Formula & Case & Method & Remark & Energy of the transition state less that on the clean surface, both relative to the gas [eV] \\
\hline
Langmuir–Hinshelwood step CH$_{3}$OH* + Br* → CH$_{3}$O* + HBr* on the (110) surface of Mo precovered with 5.3 Br per nm² & 1.12 nm² cell & r2SCAN+rVV10//rev-vdW-DF2 & the same calculation in rev-vdW-DF2 missed its lab check on clean surfaces' barriers & 0.82 \\
reaction Ru(EtCp)(dmpd)* → Ru(dmpd)* + (EtCp)* on Ru(0001) precovered with 7.5 O per nm² & 1.59 nm² cell, dmpd: 2,4-dimethylpentadienyl & optB88-vdW//rev-vdW-DF2 & the same calculation in rev-vdW-DF2 missed its lab check on clean surfaces' barriers; DFT didn't follow the whole path; the clean surface's value is doubtful; it binds differently on the clean surface & 0.26 \\
bond scission in (CH$_{3}$)$_{3}$CN* giving CH$_{3}$C(CH$_{2}$)(CH$_{3}$)N* + H* on Si-terminated tetragonal MoSi$_{2}$(112) after adsorption of an additional 16.9 Si atoms nm⁻² & 1.24 nm² cell & optB88-vdW//rev-vdW-DF2 & the same calculation in rev-vdW-DF2 missed its lab check on clean surfaces' barriers; the layer has a lower arrangement that the search missed; the surface itself rearranges; counts from the reactant's rearranged layer & -0.30 \\
surface reaction RhCl(CO)_ads → RhCl_ads + CO_ads on Rh(111) with an O precoverage of 7.9 × 10¹⁴ atoms/cm² & 1.01 nm² cell & rev-vdW-DF2 & this method missed its lab check on clean surfaces' barriers; the barrier may be too high, as the path starts above the reactants' lowest state; the layer rearranges into a higher form than its reference, and a lower one may exist; the search may have missed a lower arrangement of the layer & 2.17 \\
reaction Co(Me-amd)2* → Co(CH3NC(CH3)NCH2)(Me-amd)* + H* on Co/Si-terminated CoSi(100) precovered with 6.4 Cl per nm² & 1.56 nm² cell, Me-amd: N,N'-dimethylacetamidinate & RPBE//rev-vdW-DF2 & the clean surface was searched harder than the layer; it binds differently on the clean surface & 4.02 \\
reaction AlH3(N(CH3)3)* → AlH2(N(CH3)3)* + H* on Al-terminated θ-CuAl2(001) precovered with 8.2 Cl per nm² & 1.46 nm² cell & r2SCAN+rVV10//rev-vdW-DF2 & the same calculation in rev-vdW-DF2 missed its lab check on clean surfaces' barriers; the saddle has no imaginary mode on a rigid slab; the surface itself rearranges; the layer rearranges into a higher form than its reference, and a lower one may exist; it binds differently on the clean surface & -0.24 \\
reaction Ir(acac)3* → Ir(CH3C(O)CC(CH3)O)(acac)2* + H* on Ir(111) precovered with 1.9 acac per nm² & 1.61 nm² cell, acac: acetylacetonate & optB88-vdW//rev-vdW-DF2 & the same calculation in rev-vdW-DF2 missed its lab check on clean surfaces' barriers; the barrier may be too high, as the path starts above the reactants' lowest state; it binds differently on the clean surface & 1.42 \\
reaction Si2Cl6* → 2 SiCl3* on Ni/Si-terminated NiSi(111) precovered with 2.6 Si per nm² & 1.16 nm² cell & optB88-vdW//rev-vdW-DF2 & the same calculation in rev-vdW-DF2 missed its lab check on clean surfaces' barriers; only an estimate, as no saddle converged; the clean surface's value is doubtful; it binds differently on the clean surface & 0.38 \\
reaction NiCl* → Ni* + Cl* on Al/Ni-terminated NiAl(110) precovered with 7.5 Al(CH3) per nm² & 0.94 nm² cell & RPBE//rev-vdW-DF2 & the barrier may be too high, as the path starts above the reactants' lowest state; the layer rearranges into a higher form than its reference, and a lower one may exist; a reactant or product has no intact minimum & 0.62 \\
the reaction SiH3Cl* → SiH3* + Cl* on Si-terminated NiSi2(111) precovered with 3.3 (EtCp) per nm² & 1.54 nm² cell & optB88-vdW//rev-vdW-DF2 & the same calculation in rev-vdW-DF2 missed its lab check on clean surfaces' barriers; the layer has a lower arrangement that the search missed; the barrier may be too high, as the path starts above the reactants' lowest state; the surface itself rearranges; the search may have missed a lower arrangement of the layer; the clean surface's cell may differ in width & 0.76 \\
the reaction Si3H8* → SiH3SiH2* + SiH3* on Si-terminated C54-TiSi2(111) precovered with 10.3 Cl per nm² & 1.36 nm² cell & r2SCAN+rVV10//rev-vdW-DF2 & the same calculation in rev-vdW-DF2 missed its lab check on clean surfaces' barriers; the layer has a lower arrangement that the search missed; the saddle has no imaginary mode on a rigid slab; the surface itself rearranges; counts from the reactant's rearranged layer; the top may be too high, as its layer is in a higher form than the reactant's; may include a further rebuilding of the surface; it binds differently on the clean surface & 2.79 \\